Calculated properties

r2SCAN+rVV10 gives a metal–ferroelectric–metal stack (P4mm PbZr0.5Ti0.5O3 (001) film, RhAl (001) electrodes with Rh termination, short-circuited) (17 cation planes thick, ending in PbO, ordered alloy, CsCl-type RhAl strained to fit the film, abrupt single-domain model) (remark: not checked against measurements; the electrode is strained by up to 5.2%) an out-of-plane polarization in the film's middle as a share of the bulk's of 98 %.

r2SCAN+rVV10 gives the short-circuited CoSi2/o-Hf0.5Zr0.5O2/CoSi2 heterostructure (polar Pca2_1 phase, Si-terminated electrodes, all layers (001)-oriented) (8 cation planes thick, ordered alloy, fluorite-type CoSi2 strained to fit the film, abrupt single-domain model, polarization counted from cubic fluorite, with 1/2 O added for each outermost cation at its top interface, polarized toward the top interface) (remark: not checked against measurements; the electrode is strained by up to 5.1%) an out-of-plane polarization in the film's middle as a share of the bulk's of 93 %.

r2SCAN+rVV10 gives a shorted capacitor of polar (Pca21) HfO2 (001) between Ti-ended TiB2(0001) electrodes (8 cation planes thick, AlB2-type TiB2 strained to fit the film, abrupt single-domain model, polarization counted from cubic fluorite) (remark: not checked against measurements) an out-of-plane polarization in the film's middle as a share of the bulk's of 93 %.

r2SCAN+rVV10 predicts that a shorted capacitor of polar (Pca21) ZrO2 (111) between V(111) electrodes (6 cation planes thick, bcc V strained to fit the film, abrupt single-domain model, polarization counted from cubic fluorite) (remark: not checked against measurements; an electrode reconstructed) has an out-of-plane polarization in the film's middle as a share of the bulk's of 105 %.

r2SCAN+rVV10 gives a shorted capacitor of polar (Pca21) Hf0.5Zr0.5O2 (001) on Ti-ended TiN(111) and under Pd(111) (8 cation planes thick, ordered alloy, rock-salt TiN and fcc Pd strained to fit the film, abrupt single-domain model, polarization counted from cubic fluorite, polarized toward the top interface) (remark: not checked against measurements; the top electrode is strained by up to 5.4%) an out-of-plane polarization in the film's middle as a share of the bulk's of 134 %.

r2SCAN+rVV10 gives a short-circuited Mo(110)/wurtzite Al0.67Sc0.33N(0001)/Mo(110) capacitor (8 cation planes thick, ordered alloy with zigzag chains of the rarer cation, bcc Mo strained to fit the film, single domain, with 1/3 F added for each outermost cation at its top interface, polarized toward the top interface) (remark: not checked against measurements) an out-of-plane polarization in the film's middle as a share of the bulk's of 102 %.